DFT results

Crystal & Space group & Case & lab value & Theory & Bulk modulus B [GPa] \\
\hline
rhombohedral mercury cadmium telluride HgCdTe$_2$ & R3m, No. 160 & - & - & r2SCAN+rVV10 & 43 \\
tetragonal scandium hafnium niobium silicide ScHf$_4$NbSi$_4$ & P4/m, No. 83 & - & - & r2SCAN meta-GGA & 148 \\
hexagonal calcium rhodium boride CaRh$_3$B$_2$ & P6/mmm, No. 191 & - & - & r2SCAN meta-GGA & 207 \\
Li9Mn10O20 & P-1 & - & - & r2SCAN+U & 104 \\
orthorhombic Sm$_2$Co$_2$Ga intermetallic & Immm, No. 71 & - & - & DFT (PBEsol) & 99 \\
monoclinic strontium aluminum arsenide Sr$_3$Al$_2$As$_4$ & C2/c, No. 15 & - & - & r2SCAN+rVV10 & 51 \\
cubic yttrium indium nitride Y$_3$InN & Pm-3m, No. 221 & - & - & r2SCAN meta-GGA & 92 \\
triclinic barium gallium oxide Ba$_3$Ga$_4$O$_9$ & P-1, No. 2 & - & - & r2SCAN meta-GGA & 77 \\
cubic Nd$_2$MnGa$_6$ intermetallic & Fm-3m, No. 225 & - & - & r2SCAN meta-GGA & 76 \\
monoclinic barium bismuth tungsten oxide BaBi$_2$W$_4$O$_{16}$ & C2/c, No. 15 & - & - & r2SCAN+rVV10 & 55 \\
rhombohedral Zn$_2$TeSe & R3m, No. 160 & - & - & r2SCAN meta-GGA & 56 \\
monoclinic sodium gold oxide NaAu$_3$O$_4$ & C2/m, No. 12 & - & - & r2SCAN meta-GGA & 52 \\
double perovskite strontium copper tellurate & - & - & - & r2SCAN+U+rVV10 & 140 \\
cubic barium calcium molybdenum oxide Ba$_2$CaMoO$_6$ & Fm-3m, No. 225 & - & - & r2SCAN meta-GGA & 123 \\
monoclinic barium bismuth molybdenum oxide BaBi$_2$Mo$_4$O$_{16}$ & C2/c, No. 15 & - & - & r2SCAN+rVV10 & 54 \\
K3Au3Sb2 & R-3m & - & - & DFT (PBEsol) & 23 \\
tetragonal Hf$_3$GeO$_8$ & I-42m, No. 121 & - & - & r2SCAN+rVV10 & 235 \\
hexagonal calcium scandium oxide CaSc$_2$O & P6$_3$/mmc, No. 194 & treated as non-magnetic & - & r2SCAN meta-GGA & 60 \\
ZnCl2 & I-42d & - & ZnCl2 (phase not stated): bulk modulus = 15.1 GPa (low-pressure phase) & r2SCAN meta-GGA & 10 \\
cubic FeZn$_6$ intermetallic & Fm-3m, No. 225 & - & - & r2SCAN meta-GGA & 95 \\
Ti$_3$ZnC$_2$ MAX phase & - & - & - & DFT (PBEsol) & 157 \\
cubic Fe$_2$Pt intermetallic & Fd-3m, No. 227 & - & - & r2SCAN meta-GGA & 205 \\
rhombohedral Na$_3$Au$_3$Bi$_2$ intermetallic & R-3m, No. 166 & - & - & r2SCAN+rVV10 & 35 \\
orthorhombic Ti$_3$SiC & Cmcm, No. 63 & - & - & r2SCAN meta-GGA & 174 \\